Q: What does LDA give for TaNbAl6 in C2/m?
A: The density is 5.922 g/cm³, the mean distance to the nearest neighbour is 2.683 Å, the lattice constant a is 9.290 Å, the lattice constant b is 3.796 Å, the lattice constant c is 7.593 Å and the β of the conventional cell is 114.1 °.